Calculations on the etch step (*N)3SiF + HF(g) → (*N)2SiF2 + *NH (HF breaking the Si-N back bond) on a-Si₃N₄ surface model with 4.3 NH₂ sites and 4.3 NH sites per nm² (site: Si, initial bonds: F 1.60 Å, N 1.73 Å, N 1.76 Å, N 1.78 Å, bond broken: 1.78 Å, cell area: 1.16 nm²) with HSE06-D3(BJ)//r2SCAN+rVV10 (remark: one patch of a glass that a learned potential made; one site of one small amorphous model; the surface is metastable, as it has a lower form) yield a calculated gap of the thin slab with its surface states (before the step) of 4.57 eV, a highest occupied level of the slab (before the step, relative to vacuum) of -5.57 eV, a lowest unoccupied level of the slab (before the step, relative to vacuum) of -1.00 eV and a calculated gap of the thin slab with its surface states (at the transition state) of 4.75 eV.